First-principles data

| compound | symmetry | method | bulk modulus [GPa] |
|---|---|---|---|
| AlGaS<sub>3</sub> | #160 | r²SCAN+rVV10 | 47 |
| AlAuS<sub>2</sub> | #166 | r²SCAN+rVV10 | 91 |